Simulation summary

an extra Y atom in amorphous SiOCN with 11% H (charge +3, mean over cells' lowest sites) was studied in r2SCAN (remark: this method missed its lab check; the glass is a bond-switching model), where its minimum interatomic distance to Y equals 2.20 Å.
Within r2SCAN, an extra Y atom in porous organosilicate glass (SiCOH) with two methyl groups to three Si (charge +2, mean over cells' lowest sites) (remark: this method missed its lab check; the glass is a bond-switching model) is found to have a minimum interatomic distance to Y of 2.27 Å.